Calculated properties

Formula	Symmetry	Case	Method	Result
hexagonal BF₃Mg₃O₃	P6₃/m	Hᵢ center	HSE06 hybrid DFT	E(+/−) - E_VBM 4.19 eV; E_CBM - E(+/−) 3.40 eV
trigonal Ag₂BaS₂	P3̄m1	Cl_{S} center	r2SCAN with HSE06 band edges	E(+/0) - E_VBM 1.95 eV; E_CBM - E(+/0) 0.01 eV